gaseous [(NbF5)2]⁺, doublet, cation of: niobium pentafluoride dimer by ωB97X-D3(BJ) => ZPE 0.650 eV
reaction AlH(NH₃)(g) + e⁻ → Al(NH₃)(g) + H⁻(g) by PBE0-D3(BJ)//ωB97X-D3(BJ) (remark: not checked against measurements; a structure keeps a stray imaginary mode) => thermodynamic threshold (T = 0 K) 2.31 eV
polar orthorhombic (Pca21) Hf0.5Zr0.5O2 with Y on 12.5% of the cation sites and compensating vacancies on 3.12% of the O sites, (111) film at 0% biaxial strain, one quasi-random Hf14Zr14Y4O62 cell by r2SCAN+rVV10 (remark: not checked against measurements) => mean strain-clamped static permittivity, electronic plus ionic 24.3, through-thickness static dielectric constant at fixed strain 23.9, average high-frequency dielectric constant ε_∞ 4.73, static dielectric constant along the long a axis at fixed strain 20.5, clamped static relative permittivity along b 24.3, clamped static relative permittivity along the polar axis c 28.2
OH-terminated a-MoO₃ (4.1 OH/nm²) as a model for molybdenum native oxide, reaction MoO2Cl2 → MoO2Cl* + Cl*, 1.46 nm² cell, gas at 10 Pa by transition-state theory on optB88-vdW//r2SCAN+rVV10 (remark: r2SCAN+rVV10 missed its lab check on sticking probabilities; a lower path may exist; from a constrained structure, not a true saddle; one patch of a glass that a learned potential made; with estimated vibrations) => decadic logarithm of the rate coefficient in s⁻¹ for reaction out of the adsorbed state at 250 °C 8.2